Simulation summary

compound & space group & system & method & remark & change of the net moment by a vacancy [μB] \\
\hline
ScGeSe$_{3}$ & R$\bar{3}$, rhombohedral & neutral Se vacancy & HSE06+D3 & - & 0.00 \\
WMoO6 & P21/c & neutral O vacancy & DFT-r2SCAN & - & 0.00 \\
AuPt$_{2}$Se$_{6}$ & C2/m, monoclinic & neutral Se vacancy & r2SCAN+rVV10 & - & 0.00 \\
Mo$_{36}$N$_{19}$ & Cm, monoclinic & neutral N vacancy & DFT-r2SCAN & - & 0.00 \\
MoW$_{7}$Se$_{16}$ & P$\bar{6}$m2, hexagonal & neutral Mo vacancy & r2SCAN+rVV10 & - & 0.00 \\
BaIrTe3 & Pnma & neutral Ba vacancy & DFT-r2SCAN & - & 0.00 \\
RuAsSe & P2$_{1}$/c, monoclinic & neutral As vacancy & r2SCAN+rVV10 & - & 0.00 \\
Mn$_{5}$TiP$_{6}$O$_{24}$ & P1, triclinic & neutral Mn vacancy & r2SCAN+U & - & -5 \\
chalcopyrite AlInAs$_{2}$ & - & neutral In vacancy & DFT-r2SCAN & - & 3 \\
RuNiW$_{2}$ & P4/mmm, tetragonal & neutral Ni vacancy & DFT-r2SCAN & - & 0.00 \\
Cd$_{2}$CaSr$_{2}$As$_{2}$Se$_{2}$ & R$\bar{3}$m, rhombohedral & neutral Se vacancy & r2SCAN+rVV10 & - & 0.00 \\
BiLa$_{3}$O$_{2}$S$_{4}$ & P2$_{1}$/m, monoclinic & neutral S vacancy & r2SCAN+rVV10 & - & 0.00 \\
Ir$_{8}$Ag$_{8}$O$_{27}$ & P$\bar{4}$m2, tetragonal & neutral O vacancy & DFT-r2SCAN & - & 0.00 \\
Be$_{2}$NaBO$_{4}$ & I$\bar{4}$2m, tetragonal & neutral O vacancy & DFT-r2SCAN & - & 0.00 \\
ZnLu$_{2}$Se$_{4}$ & P$\bar{3}$m1, trigonal & neutral Se vacancy & r2SCAN+rVV10 & - & 0.00 \\
NbSbO5 & P21/c & neutral O vacancy & DFT-PBEsol & - & 0.00 \\
Ga$_{5}$In$_{3}$O$_{12}$ & Ia$\bar{3}$d, cubic & neutral Ga vacancy & DFT-r2SCAN & - & 1 \\
HfErN$_{2}$ & R$\bar{3}$m, rhombohedral & neutral N vacancy & DFT-r2SCAN & 4f moments left out & 0.00 \\
Zn$_{2}$Pd$_{6}$Si & P$\bar{6}$2m, hexagonal & neutral Zn vacancy & DFT-r2SCAN & - & 0.00 \\
Ti$_{4}$ON & I4$_{1}$md, tetragonal & neutral N vacancy & DFT-r2SCAN & - & 0.00 \\
GaFeBSe$_{4}$ & I$\bar{4}$, tetragonal & neutral Ga vacancy & DFT-r2SCAN & - & 0.98 \\
In$_{12}$Tl$_{2}$Mg$_{5}$Si$_{5}$Sb$_{2}$As$_{2}$P$_{20}$ & C2, monoclinic & neutral Mg vacancy & DFT-r2SCAN & unsure & 0.00 \\
CuSi$_{2}$P$_{3}$ & Imm2, orthorhombic & neutral Cu vacancy & DFT-r2SCAN & - & 0.00 \\
Si39C41 & I-4m2 & neutral Si vacancy & DFT-r2SCAN & - & 2 \\